With LDA, we obtain for a W-on-Nb substitution in potassium metaniobate (KNbO3) (P4mm) (+2.25% equibiaxial strain parallel to (001), W doping level 25%) a unit cell dimension a of 4.036 angstrom, a unit-cell edge length c of 3.910 angstrom, a ⟨d⟩ from the doped site to its 6 NNs of 1.953 angstrom and a relative variation of the volume per atom of -0.637 %.
With PBEsol, we obtain for a Sb-on-Si substitution in YNi2Si2 (I4/mmm) (site fraction 1/10) a unit cell dimension a of 3.970 angstrom, a unit-cell edge length c of 9.511 angstrom, a ⟨d⟩ from the doped site to its 5 NNs of 2.510 angstrom and a relative variation of the volume per atom of 3.009 %.